Computed values

* In₃Ni₂ (space group P-3m1, trigonal): r2SCAN (remark: without LO-TO splitting) highest optical phonon frequency at Γ 213 cm⁻¹
* Br₄Rb₂Zn (space group P2₁/c, monoclinic): r²SCAN+rVV10 (remark: without LO-TO splitting) highest optical phonon frequency at Γ 233 cm⁻¹